crystal, space group, functional, undoped electrical conductivity over relaxation time along the a axis at 900 K [×10¹⁸ per Ω m s], "σc/τ (undoped, 900 K) [×10¹⁸ per Ω m s]"
MgGaAlTe₄, No. 82, HSE06 + spin-orbit coupling, 3.4e-05, 4e-05